| compound | symmetry | case | experiment | theory | energy of formation [eV/atom] |
|---|---|---|---|---|---|
| NaRb₅Se₃ | No. 189 | - | - | PET-MAD-S 1.6 (machine-learned potential) | -1.12 |
| MnSbS2Br | C2/m | spins ferromagnetic | - | DFT-PBEsol | -0.53 |
| Na5LiF6 | C2/m | - | - | DFT-PBE | -2.74 |
| BaH2 | P63/mmc | - | BaH2 (Pnma): formation enthalpy = -40.8 kcal/mol, or -0.59 eV/atom (298 K) | DFT-r2SCAN | -0.60 |